Simulation summary

[DFT-r2SCAN] monoclinic FeRh4Ni in Pm: mean atomic volume = 13.2 Å³ per atom